Calculated properties

transition-state theory on rev-vdW-DF2//r2SCAN+rVV10 run on Ru (0001), bare, reaction [C6H17N2Si]* + Ru(EtCp)2 → EtCp* + [C6H17N2Si]Ru(EtCp)* (Ru(EtCp)2 = bis(ethylcyclopentadienyl)ruthenium) at a full inhibitor layer of bis(dimethylamino)dimethylsilane (bound by SiMe2(NMe2)2 → SiC6H17N2* + ½ H2; 1.9 per nm²), 1.57 nm² cell, gas at 10 Pa (remark: not checked against measurements; a structure isn't fully relaxed; from a constrained structure, not a true saddle; the final products' energy is unknown; with estimated vibrations) finished: log10 of the site-normalised net rate (s⁻¹) at 150 °C, parallel reactions not considered = -47.8, log10 of the site-normalised net rate (s⁻¹) at 250 °C, parallel reactions not considered = -39.0, log10 of the site-normalised net rate (s⁻¹) at 350 °C, parallel reactions not considered = -33.0